Calculated properties

## La3GaSi3 in Imm2
r2SCAN results
remark: metallic, and in good metals electrons carry most of the heat
bulk over shear modulus: 1.52
longitudinal sound speed: 5.04 km/s
transverse sound speed: 2.98 km/s
mean sound speed: 3.30 km/s
Debye temperature: 338 K
minimum lattice thermal conductivity: 0.72 W/(m K)

## ErAsTe in Pnma
r2SCAN results
bulk over shear modulus: 1.50
longitudinal sound speed: 4.05 km/s
transverse sound speed: 2.41 km/s
mean sound speed: 2.67 km/s
Debye temperature: 273 K
minimum lattice thermal conductivity: 0.58 W/(m K)

## potassium uranate in I4/mmm
r2SCAN results
bulk over shear modulus: 2.18
longitudinal sound speed: 4.60 km/s
transverse sound speed: 2.46 km/s
mean sound speed: 2.75 km/s
Debye temperature: 313 K
minimum lattice thermal conductivity: 0.78 W/(m K)

## SrPd2In in P63/mmc
r2SCAN results
remark: metallic, and in good metals electrons carry most of the heat
bulk over shear modulus: 1.95
longitudinal sound speed: 3.39 km/s
transverse sound speed: 1.87 km/s
mean sound speed: 2.09 km/s
Debye temperature: 216 K
minimum lattice thermal conductivity: 0.48 W/(m K)

## LiPt2 in Fd-3m
r2SCAN results
remark: metallic, and in good metals electrons carry most of the heat
bulk over shear modulus: 2.00
longitudinal sound speed: 4.36 km/s
transverse sound speed: 2.39 km/s
mean sound speed: 2.66 km/s
Debye temperature: 310 K
minimum lattice thermal conductivity: 0.78 W/(m K)

## MnNi4Au in F-43m
r2SCAN results
remark: metallic, and in good metals electrons carry most of the heat
bulk over shear modulus: 2.18
longitudinal sound speed: 5.12 km/s
transverse sound speed: 2.73 km/s
mean sound speed: 3.05 km/s
Debye temperature: 393 K
minimum lattice thermal conductivity: 1.1 W/(m K)

## FePtO2 in R-3m
r2SCAN+U results
remark: metallic, and in good metals electrons carry most of the heat
bulk over shear modulus: 2.55
longitudinal sound speed: 5.49 km/s
transverse sound speed: 2.78 km/s
mean sound speed: 3.12 km/s
Debye temperature: 410 K
minimum lattice thermal conductivity: 1.2 W/(m K)

## hexagonal MnFeP in P-62m
r2SCAN results
remark: metallic, and in good metals electrons carry most of the heat
bulk over shear modulus: 1.71
longitudinal sound speed: 7.03 km/s
transverse sound speed: 4.03 km/s
mean sound speed: 4.48 km/s
Debye temperature: 590 K
minimum lattice thermal conductivity: 1.6 W/(m K)